{"compound": "InGaZnO₄ (amorphous, 6.9 surface OH per nm²)", "system": "surface Ga atom (bonded to 4 O, and to N of the adsorbate; 1.1 Å below the adsorbate-free surface's top heavy atom) beside the adsorbed product of the step O-In(NMe2)2* + H2O → O-In(NMe2)(OH)* + HNMe2 (earlier: In(NMe2)3 monomer binds at O-H and loses NMe2 as HNMe2), surface concentration Γ = 0.86 nm⁻²", "method": "HSE06 ΔSCF on r2SCAN+rVV10 geometries", "remark": "its lab check passed, but had no case like this; one small patch, and a learned potential made the glass; the surface is metastable, as it has a lower form; the product may have lower forms", "Ga 2p3/2 chemical shift referenced to the substrate's own Ga 2p3/2 line [eV]": 0.16}